Computed values

scalar-relativistic r²SCAN run on an isolated pair of neutral V and Pd atoms, lowest electronic state found, spin-unrestricted finished: twice the total spin projection (2S_z) at 0.6 Å = 3, twice the total spin projection (2S_z) at 0.7 Å = 3, twice the total spin projection (2S_z) at 0.8 Å = 3, twice the total spin projection (2S_z) at 0.9 Å = 3, twice the total spin projection (2S_z) at 1 Å = 3, twice the total spin projection (2S_z) at 1.1 Å = 3
scalar-relativistic r²SCAN run on Xe–Bi pair (neutral atoms, isolated), spin treatment: unrestricted, state: lowest found (remark: spin-contaminated, so the true ground state's may differ) finished: twice the total spin projection (2S_z) at 0.8 Å = 1, twice the total spin projection (2S_z) at 0.9 Å = 1
scalar-relativistic ωB97M-V run on an isolated pair of neutral He and Os atoms, lowest electronic state found, spin-unrestricted (remark: unlike r2SCAN's) finished: twice the total spin projection (2S_z) at 0.8 Å = 2, twice the total spin projection (2S_z) at 0.9 Å = 2, twice the total spin projection (2S_z) at 1 Å = 2, twice the total spin projection (2S_z) at 1.1 Å = 2, twice the total spin projection (2S_z) at 1.2 Å = 2
scalar-relativistic r²SCAN run on V–Ni pair (neutral atoms, isolated), spin treatment: unrestricted, state: lowest found finished: twice the total spin projection (2S_z) at 0.7 Å = 3, twice the total spin projection (2S_z) at 0.8 Å = 3, twice the total spin projection (2S_z) at 0.9 Å = 3, twice the total spin projection (2S_z) at 1 Å = 3, twice the total spin projection (2S_z) at 1.1 Å = 3, twice the total spin projection (2S_z) at 1.2 Å = 3
scalar-relativistic r²SCAN run on He–Se pair (neutral atoms, isolated), spin treatment: unrestricted, state: lowest found finished: twice the total spin projection (2S_z) at 0.7 Å = 0.00, twice the total spin projection (2S_z) at 0.8 Å = 0.00, twice the total spin projection (2S_z) at 0.9 Å = 0.00, twice the total spin projection (2S_z) at 1 Å = 0.00, twice the total spin projection (2S_z) at 1.1 Å = 0.00, twice the total spin projection (2S_z) at 1.2 Å = 0.00
scalar-relativistic r²SCAN run on Na–P pair (neutral atoms, isolated), spin treatment: unrestricted, state: lowest found finished: twice the total spin projection (2S_z) at 0.5 Å = 2, twice the total spin projection (2S_z) at 0.6 Å = 0.00, twice the total spin projection (2S_z) at 0.7 Å = 0.00, twice the total spin projection (2S_z) at 0.8 Å = 0.00, twice the total spin projection (2S_z) at 0.9 Å = 0.00, twice the total spin projection (2S_z) at 1 Å = 0.00
scalar-relativistic LDA run on As–Kr pair (neutral atoms, isolated), spin treatment: unrestricted, state: lowest found (remark: unlike r2SCAN's) finished: twice the total spin projection (2S_z) at 0.5 Å = 1
scalar-relativistic PBE0 run on an isolated pair of neutral C and Ti atoms, lowest electronic state found, spin-unrestricted (remark: unlike r2SCAN's) finished: twice the total spin projection (2S_z) at 0.125 Å = 2, twice the total spin projection (2S_z) at 0.15 Å = 2, twice the total spin projection (2S_z) at 0.2 Å = 2, twice the total spin projection (2S_z) at 0.25 Å = 2, twice the total spin projection (2S_z) at 0.3 Å = 2, twice the total spin projection (2S_z) at 0.35 Å = 2
scalar-relativistic PBE0 run on Mn–Hg pair (neutral atoms, isolated), spin treatment: unrestricted, state: lowest found (remark: unlike r2SCAN's) finished: twice the total spin projection (2S_z) at 0.6 Å = 1, twice the total spin projection (2S_z) at 0.7 Å = 1, twice the total spin projection (2S_z) at 0.8 Å = 1
scalar-relativistic LDA run on Pd–Lu pair (neutral atoms, isolated), spin treatment: unrestricted, state: lowest found (remark: unlike r2SCAN's) finished: twice the total spin projection (2S_z) at 0.9 Å = 1
scalar-relativistic r²SCAN run on Br–Sr pair (neutral atoms, isolated), spin treatment: unrestricted, state: lowest found finished: twice the total spin projection (2S_z) at 1.3 Å = 3, twice the total spin projection (2S_z) at 1.4 Å = 1, twice the total spin projection (2S_z) at 1.5 Å = 1, twice the total spin projection (2S_z) at 1.6 Å = 1, twice the total spin projection (2S_z) at 1.8 Å = 1, twice the total spin projection (2S_z) at 2 Å = 1
scalar-relativistic r²SCAN run on an isolated pair of neutral Na and Re atoms, lowest electronic state found, spin-unrestricted finished: twice the total spin projection (2S_z) at 1.2 Å = 2, twice the total spin projection (2S_z) at 1.3 Å = 2, twice the total spin projection (2S_z) at 1.4 Å = 2, twice the total spin projection (2S_z) at 1.5 Å = 2, twice the total spin projection (2S_z) at 1.6 Å = 2, twice the total spin projection (2S_z) at 1.8 Å = 4
scalar-relativistic CCSD(T) run on isolated system of two neutral technetium atoms, spin treatment: unrestricted, state: lowest found (remark: unlike r2SCAN's) finished: twice the total spin projection (2S_z) at 0.45 Å = 2, twice the total spin projection (2S_z) at 1.1 Å = 2
scalar-relativistic r²SCAN run on Be–Se pair (neutral atoms, isolated), spin treatment: unrestricted, state: lowest found finished: twice the total spin projection (2S_z) at 0.4 Å = 0.00, twice the total spin projection (2S_z) at 0.45 Å = 0.00, twice the total spin projection (2S_z) at 0.5 Å = 0.00, twice the total spin projection (2S_z) at 0.6 Å = 0.00, twice the total spin projection (2S_z) at 0.7 Å = 0.00, twice the total spin projection (2S_z) at 0.8 Å = 0.00
scalar-relativistic r²SCAN run on an isolated pair of neutral Sr and La atoms, lowest electronic state found, spin-unrestricted finished: twice the total spin projection (2S_z) at 1.4 Å = 5, twice the total spin projection (2S_z) at 1.5 Å = 5, twice the total spin projection (2S_z) at 1.6 Å = 3, twice the total spin projection (2S_z) at 1.8 Å = 3, twice the total spin projection (2S_z) at 2 Å = 3, twice the total spin projection (2S_z) at 2.2 Å = 3
scalar-relativistic Hartree-Fock run on Rh–I pair (neutral atoms, isolated), spin treatment: unrestricted, state: lowest found (remark: unlike r2SCAN's) finished: twice the total spin projection (2S_z) at 0.35 Å = 4, twice the total spin projection (2S_z) at 0.5 Å = 2, twice the total spin projection (2S_z) at 0.7 Å = 2
scalar-relativistic ωB97M-V run on In–Pt pair (neutral atoms, isolated), spin treatment: unrestricted, state: lowest found (remark: unlike r2SCAN's) finished: twice the total spin projection (2S_z) at 0.5 Å = 3
scalar-relativistic Hartree-Fock run on Ru–Pd pair (neutral atoms, isolated), spin treatment: unrestricted, state: lowest found (remark: unlike r2SCAN's) finished: twice the total spin projection (2S_z) at 0.45 Å = 4, twice the total spin projection (2S_z) at 0.6 Å = 4, twice the total spin projection (2S_z) at 0.7 Å = 4, twice the total spin projection (2S_z) at 0.8 Å = 4, twice the total spin projection (2S_z) at 1 Å = 4
scalar-relativistic PBE0 run on Sc–Au pair (neutral atoms, isolated), spin treatment: unrestricted, state: lowest found (remark: unlike r2SCAN's) finished: twice the total spin projection (2S_z) at 0.3 Å = 0.00
scalar-relativistic ωB97M-V run on La–Lu pair (neutral atoms, isolated), spin treatment: unrestricted, state: lowest found (remark: unlike r2SCAN's) finished: twice the total spin projection (2S_z) at 0.6 Å = 2, twice the total spin projection (2S_z) at 0.7 Å = 2, twice the total spin projection (2S_z) at 1.8 Å = 0.00, twice the total spin projection (2S_z) at 2.4 Å = 0.00, twice the total spin projection (2S_z) at 2.6 Å = 0.00
scalar-relativistic PBE0 run on Cs–Re pair (neutral atoms, isolated), spin treatment: unrestricted, state: lowest found (remark: unlike r2SCAN's) finished: twice the total spin projection (2S_z) at 1.8 Å = 2, twice the total spin projection (2S_z) at 2 Å = 2
scalar-relativistic CCSD(T) run on an isolated pair of neutral V and Br atoms, lowest electronic state found, spin-unrestricted (remark: unlike r2SCAN's) finished: twice the total spin projection (2S_z) at 1 Å = 0.00, twice the total spin projection (2S_z) at 1.2 Å = 2, twice the total spin projection (2S_z) at 1.3 Å = 2, twice the total spin projection (2S_z) at 1.4 Å = 2, twice the total spin projection (2S_z) at 1.5 Å = 2
scalar-relativistic r²SCAN run on an isolated pair of neutral Al and Ti atoms, lowest electronic state found, spin-unrestricted finished: twice the total spin projection (2S_z) at 0.45 Å = 1, twice the total spin projection (2S_z) at 0.5 Å = 1, twice the total spin projection (2S_z) at 0.6 Å = 1, twice the total spin projection (2S_z) at 0.7 Å = 1, twice the total spin projection (2S_z) at 0.8 Å = 3, twice the total spin projection (2S_z) at 0.9 Å = 5
scalar-relativistic PBE0 run on Cd–Ir pair (neutral atoms, isolated), spin treatment: unrestricted, state: lowest found (remark: unlike r2SCAN's) finished: twice the total spin projection (2S_z) at 0.45 Å = 3